Computed values

wurtzite Si$_{0.5}$Ge$_{0.5}$ in P6$_3$mc, (10$\bar{1}$0) slab, 13.6-Å-thick slab passivated with hydrogen / DFT-r2SCAN / film thickness t between the outermost non-hydrogen atom centers: 11.19 Å / shortest distance between non-H atoms: 2.386 Å